hydroxylated bixbyite In2O3(111), with 3.4 bridging OH per nm², etch step *In + *OH + HF(g) + H2O(g) → *In-F + H2O(g) + H2O(g) (HF turning OH into H2O, with H2O as the proton's relay), 1.78 nm² cell by r²SCAN+rVV10 => change in zero-point energy on co-adsorption of the two molecules before they react 0.20 eV, ΔE_ZPE (separated reactants → separated products) 0.02 eV
amorphous SiO2 with 4.1 OH per nm², etch step (*O)2Si(OH)2 + HF(g) + NH3(g) → (*O)2SiF(OH) + H2O(g) + NH3(g) (HF replacing OH, with NH3 as the proton's relay), at a site where one Si atom starts bonded to O at 1.60, O at 1.63, O at 1.64, O at 1.64 Å, 1.45 nm² cell by r²SCAN+rVV10 (remark: a proton is already shared or passed in the adsorbed state; one patch of a glass that a learned potential made; one site of one small amorphous model; the surface is metastable, as it has a lower form) => ZPE correction to the co-adsorption energy of the two molecules in the pre-reaction state 0.16 eV
β-Si3N4(10-10) with 4.5 NH2 and 4.5 NH per nm², etch step (*N)3Si(NH2) + HF(g) + HF(g) → (*N)3SiF + HF(g) + NH3(g) (HF replacing NH2, with a second HF as the proton's relay), 1.32 nm² cell by r²SCAN+rVV10 (remark: a proton is already shared or passed in the adsorbed state) => change in zero-point energy on co-adsorption of the two molecules before they react 0.18 eV